Simulation summary

At the r2SCAN+rVV10 level, amorphous Si66La34 oxynitride with 26% N (remark: a learned potential made the glass) shows a density of 4.17 g/cm³.
At the a learned potential level, amorphous aluminum silicon oxynitride (Si/(Al+Si) = 0.42, N/(N+O) = 0.27) shows a density of 2.809 g/cm³, an atom density of 83.570 atoms/nm³ and an average coordination number of the cations of 4.185.
According to r2SCAN+rVV10, amorphous Ta0.58Ge0.3Zr0.12O2.29 (remark: a learned potential made the glass) has a density of 6.153 g/cm³, a tensile modulus of 72.571 GPa, an average coordination number of the cations of 5.200, an average nearest-neighbor bond length of 1.918 Å and an E_form of -2.709 eV/atom.
According to r²SCAN, amorphous Co0.57B0.34P0.09 (remark: a learned potential made the glass) has a density of 7.43 g/cm³.
According to r2SCAN+rVV10, amorphous In0.12Ge0.31Si0.13Se0.44 (remark: a learned potential made the glass) has a density of 4.73 g/cm³.
At the r2SCAN+rVV10 level, amorphous Al50Y28Sc13La9 oxide (remark: a learned potential made the glass) shows a density of 4.24 g/cm³.
According to r²SCAN, amorphous Ni0.5Ti0.28B0.22 (remark: a learned potential made the glass) has a density of 6.79 g/cm³.
At the r2SCAN+rVV10 level, amorphous Sn0.52In0.26Ga0.22O1.76 (remark: a learned potential made the glass) shows a density of 6.42 g/cm³.
According to r2SCAN+rVV10, amorphous Al0.61La0.27Nb0.12O1.62 (remark: a learned potential made the glass) has a density of 4.52 g/cm³.
At the r2SCAN+rVV10 level, amorphous Si82Al18 oxynitride with 68% N (remark: a learned potential made the glass) shows a density of 2.944 g/cm³, a tensile modulus of 202.027 GPa, an average coordination number of the cations of 4.079, an average nearest-neighbor bond length of 1.742 Å and an E_form of -1.637 eV/atom.
At the r2SCAN+rVV10 level, amorphous Al0.46K0.25Si0.16Sr0.13O1.265 (remark: a learned potential made the glass) shows a density of 2.82 g/cm³.
At the r²SCAN level, amorphous Co74B14Fe12 (remark: a learned potential made the glass) shows a density of 8.388 g/cm³, a mean coordination of 12.42, an average nearest-neighbor bond length of 2.451 Å and an E_form of 0.046 eV/atom.
At the r²SCAN level, amorphous Fe0.69Ni0.16B0.15 (remark: a learned potential made the glass) shows a density of 7.629 g/cm³, a mean coordination of 12.265, an average nearest-neighbor bond length of 2.486 Å and an E_form of 0.037 eV/atom.
At the r²SCAN level, amorphous Co0.6Fe0.19Si0.05B0.16 (remark: a learned potential made the glass) shows a density of 7.97 g/cm³.
At the r2SCAN+rVV10 level, amorphous Ga12Te88 (remark: a learned potential made the glass) shows a density of 5.628 g/cm³, a tensile modulus of 21.054 GPa, a mean coordination of 2.547, an average nearest-neighbor bond length of 2.780 Å and an E_form of -0.002 eV/atom.
According to r2SCAN+rVV10, amorphous aluminum silicon oxynitride (Si/(Al+Si) = 0.26, N/(N+O) = 0.43) (remark: a learned potential made the glass) has a density of 3.03 g/cm³.
According to r2SCAN+rVV10, amorphous Si0.69Ti0.13B0.11Al0.07O1.91 (remark: a learned potential made the glass) has a density of 2.41 g/cm³.
At the a learned potential level, amorphous Ge0.09Sb0.09Te0.508Se0.312 shows a density of 5.188 g/cm³, an atom density of 29.203 atoms/nm³ and a mean coordination number ⟨r⟩ of 2.441.
According to r²SCAN, amorphous Fe0.78Zr0.1B0.12 (remark: a learned potential made the glass) has a density of 7.36 g/cm³.
According to r2SCAN+rVV10, amorphous Zn0.38Ga0.37In0.25O1.31 (remark: a learned potential made the glass) has a density of 5.714 g/cm³, a tensile modulus of 94.010 GPa, an average coordination number of the cations of 4.614, an average nearest-neighbor bond length of 1.997 Å and an E_form of -1.780 eV/atom.
At the r2SCAN+rVV10 level, amorphous Si0.95Zn0.05O1.95 (remark: a learned potential made the glass) shows a density of 2.31 g/cm³.
According to r2SCAN+rVV10, amorphous Ge0.07As0.18Sb0.3Se0.45 (remark: a learned potential made the glass) has a density of 5.075 g/cm³, a tensile modulus of 21.606 GPa, a mean coordination of 2.680, an average nearest-neighbor bond length of 2.587 Å and an E_form of -0.096 eV/atom.
According to r2SCAN+rVV10, amorphous hafnium silicon oxynitride (Si/(Hf+Si) = 0.13, N/(N+O) = 0.31) (remark: a learned potential made the glass) has a density of 9.17 g/cm³.
According to a learned potential, amorphous Si70Y25Al5 oxynitride with 26% N has a density of 3.319 g/cm³, an atom density of 76.827 atoms/nm³ and an average coordination number of the cations of 4.633.